First-principles data

formula  symmetry  system  method  result  expt.
ordered In$_{0.5}$Ga$_{1.5}$O$_{3}$  No. 146  -  PBEsol  electron effective mass m* 0.20 m₀  -
WZrLi$_{2}$O$_{6}$  No. 83  -  MACE-MPA-0 (machine-learned potential)  G$_{Hill}$ 72.05 GPa; VRH Young's modulus 182.0 GPa; C$_{11}$ 191.2 GPa; C$_{12}$ 100.4 GPa; C$_{13}$ 49.07 GPa; C$_{33}$ 402.4 GPa  -
CdZnSe2  R3m  -  LDA  formation energy -0.52 eV atom⁻¹  -
BaPbZr2O6  Pmm2  -  PBEsol  mean atomic volume 14.6 Å³ per atom  -
MnSe$_{2}$  No. 227  -  PBE+rVV10L  density of states within about 0.4 eV of the Fermi energy 0.392 states/eV per atom; spin polarization ratio near the Fermi energy -3.96 %; maximum spin magnetic moment on a single atom 2.988 μB  MnSe2 (cubic, Pa-3): ordered moment 5 μB (for Mn, 4.2 K)
ordered W$_{0.5}$Mo$_{0.5}$S$_{2}$  -  nanosheet, biaxially strained in plane by -0.75%  PBE  E$_{vac}$ − E$_{CBM}$ 4.04 eV  -
Si$_{2}$CGe  No. 115  -  PBEsol+SOC  density of states within about 0.2 eV of the Fermi energy 0.131 states/eV per atom  -
PbCoNb  No. 216  biaxially strained by +3% in the (110) plane  PBEsol  ΔE vs. the undeformed cell 21.59 meV atom⁻¹; average in-plane stress (tensile positive) 6.320 GPa  -
AlIn$_{2}$P$_{2}$Sb  No. 44  -  revPBE  computed energy gap 0.18 eV  -
ordered AlAs$_{0.5}$Sb$_{0.5}$  No. 160  -  LDA  mean atomic volume 25.5 Å³ per atom  -
GaInO$_{3}$  No. 161  -  PBE  electron effective mass m* 0.16 m₀  -
CSi$_{5}$  No. 164  -  PBEsol  mean atomic volume 16.5 Å³ per atom  -